{"compound": "bare (10-10) facet of hexagonal wurtzite ZnO", "system": "F atom (bonded to 2 Zn of the surface) of reacted ClF3 (split into ClF2 (on O and Zn) and F (on Zn)), adsorption density 0.75 nm⁻²", "method": "r2SCAN+rVV10", "remark": "other products may be lower", "shortest adsorbate–surface F–Zn distance [Å]": 1.95, "longest F–Zn bond length to the surface [Å]": 2.02, "height h above the top non-H atom of the adsorbate-free slab [Å]": 1.4}